DFT results

Within r2SCAN + transition-state theory, interstitial H in amorphous Ga-Zn oxide (Ga:Zn = 1:2) (156-atom sample no. 5) (remark: a learned potential made the glass; the activation energy is too high, to judge by measurements) is found to have a log10 of the defect diffusivity in cm²/s, charge +1, 100 °C of -19.5, a log10 of the defect diffusivity in cm²/s, charge +1, 200 °C of -15.9, a log10 of the defect diffusivity in cm²/s, charge +1, 300 °C of -13.5 and a log10 of the defect diffusivity in cm²/s, charge +1, 400 °C of -11.7.
Within HSE06 (relaxed in HSE06) + transition-state theory with r2SCAN prefactors, an O vacancy in amorphous In-Ga-Zn oxide (In:Ga:Zn = 2:1:3) (162-atom sample no. 6) (remark: a learned potential made the glass; not checked against measurements) is found to have a log10 D (cm²/s) at 200 °C, EF at the CBM, with trapping in charge state 0 of -15.2.
Within HSE06 + transition-state theory with r2SCAN prefactors, H interstitial in amorphous Ga-Zn-O (Ga:Zn = 1:1) (162-atom sample no. 4) (remark: a learned potential made the glass; the activation energy is too high, to judge by measurements) is found to have a log10 D (cm²/s) at 100 °C, EF at the CBM, with trapping in charge state -1 of -17.6, a log10 D (cm²/s) at 200 °C, EF at the CBM, with trapping in charge state -1 of -14.2, a log10 D (cm²/s) at 300 °C, EF at the CBM, with trapping in charge state -1 of -12.0 and a log10 D (cm²/s) at 400 °C, EF at the CBM, with trapping in charge state -1 of -10.5.
missing oxygen atom in amorphous In-Ga-Zn oxide with In, Ga and Zn in the atomic ratio 1:3:2 (168-atom sample no. 8) was studied in HSE06 (relaxed in HSE06) + transition-state theory with r2SCAN prefactors (remark: a learned potential made the glass; not checked against measurements), where its log10 of the defect diffusivity in cm²/s, charge +2, 100 °C equals -22.2, its log10 of the defect diffusivity in cm²/s, charge +2, 200 °C equals -17.7, its log10 of the defect diffusivity in cm²/s, charge +2, 300 °C equals -14.8 and its log10 of the defect diffusivity in cm²/s, charge +2, 400 °C equals -12.9.
Within HISS + transition-state theory with r2SCAN prefactors, interstitial H in a non-crystalline In-Ga-Zn mixed oxide (In:Ga:Zn = 10:1:1 by moles of metal) (177-atom sample no. 2) (remark: a learned potential made the glass; the activation energy is too high, to judge by measurements) is found to have a log10 of the defect diffusivity in cm²/s, charge +1, 100 °C of -24.7, a log10 of the defect diffusivity in cm²/s, charge +1, 200 °C of -19.3, a log10 of the defect diffusivity in cm²/s, charge +1, 300 °C of -15.8 and a log10 of the defect diffusivity in cm²/s, charge +1, 400 °C of -13.4.
Within HSE06 + transition-state theory with r2SCAN prefactors, an O vacancy in amorphous InGaZnO4 of low density (5.24 g/cm³) (168-atom sample no. 4) (remark: a learned potential made the glass; not checked against measurements) is found to have a log10 D (cm²/s) at 100 °C, EF at the CBM, with trapping in charge state 0 of -25.8, a log10 D (cm²/s) at 200 °C, EF at the CBM, with trapping in charge state 0 of -20.9, a log10 D (cm²/s) at 300 °C, EF at the CBM, with trapping in charge state 0 of -17.8 and a log10 D (cm²/s) at 400 °C, EF at the CBM, with trapping in charge state 0 of -15.5.
Within DD-PBE0 + transition-state theory with r2SCAN prefactors, missing oxygen atom in amorphous In-Ga-Zn oxide with In, Ga and Zn in the atomic ratio 4:2:3 (168-atom sample no. 4) (remark: a learned potential made the glass; not checked against measurements) is found to have a log10 D (cm²/s) at 100 °C, EF at the CBM, with trapping in charge state 0 of -18.9, a log10 D (cm²/s) at 200 °C, EF at the CBM, with trapping in charge state 0 of -15.3, a log10 D (cm²/s) at 300 °C, EF at the CBM, with trapping in charge state 0 of -13.0 and a log10 D (cm²/s) at 400 °C, EF at the CBM, with trapping in charge state 0 of -11.3.
interstitial H in amorphous In-Ga-Zn oxide (In:Ga:Zn = 1:3:6) (154-atom sample no. 3) was studied in DD-PBE0 + transition-state theory with r2SCAN prefactors (remark: a learned potential made the glass; the activation energy is too high, to judge by measurements), where its log10 D (cm²/s) at 400 °C, EF at the CBM, with trapping in charge state -1 equals -10.8.
O-vacancy defect in an a-In-Ga-O film composition of In:Ga = 1:1 (atomic) (180-atom sample no. 1) was studied in HISS + transition-state theory with r2SCAN prefactors (remark: a learned potential made the glass; not checked against measurements; the highest saddle's energy is only estimated), where its log10 D (cm²/s) at 100 °C, EF at the CBM, with trapping in charge state 0 equals -25.8, its log10 D (cm²/s) at 200 °C, EF at the CBM, with trapping in charge state 0 equals -20.7, its log10 D (cm²/s) at 300 °C, EF at the CBM, with trapping in charge state 0 equals -17.4 and its log10 D (cm²/s) at 400 °C, EF at the CBM, with trapping in charge state 0 equals -15.0.
Within HSE06 (relaxed in HSE06) + transition-state theory with r2SCAN prefactors, interstitial H in amorphous Ga-Zn oxide (Ga:Zn = 2:1) (mean over samples) (remark: a learned potential made the glass; the activation energy is too high, to judge by measurements) is found to have a log10 of the defect diffusivity in cm²/s, charge +1, 100 °C of -17.9, a log10 of the defect diffusivity in cm²/s, charge +1, 200 °C of -14.4, a log10 of the defect diffusivity in cm²/s, charge +1, 300 °C of -12.1 and a log10 of the defect diffusivity in cm²/s, charge +1, 400 °C of -10.6.
an O vacancy in amorphous In-Ga-Zn oxide (In:Ga:Zn = 4:1:1) (174-atom sample no. 3) was studied in HSE06 (relaxed in HSE06) + transition-state theory with r2SCAN prefactors (remark: a learned potential made the glass; not checked against measurements), where its log10 of the defect diffusivity in cm²/s, charge +2, 100 °C equals -16.1, its log10 of the defect diffusivity in cm²/s, charge +2, 200 °C equals -13.1, its log10 of the defect diffusivity in cm²/s, charge +2, 300 °C equals -11.3 and its log10 of the defect diffusivity in cm²/s, charge +2, 400 °C equals -9.9.
interstitial H in a non-crystalline In-Ga-Zn mixed oxide (In:Ga:Zn = 1:1:2 by moles of metal) (162-atom sample no. 5) was studied in HISS + transition-state theory with r2SCAN prefactors (remark: a learned potential made the glass; the activation energy is too high, to judge by measurements), where its log10 of the defect diffusivity in cm²/s, charge +1, 100 °C equals -19.2, its log10 of the defect diffusivity in cm²/s, charge +1, 200 °C equals -15.4, its log10 of the defect diffusivity in cm²/s, charge +1, 300 °C equals -13.0 and its log10 of the defect diffusivity in cm²/s, charge +1, 400 °C equals -11.3.